Simulation summary

compound & space group & system & functional & isotropic surface stress f (tensile positive) [N/m] \\
\hline
Mn2Ga2Ge & C2/m & (201) surface, ending in Ga over Mn & r2SCAN meta-GGA & 0.4 \\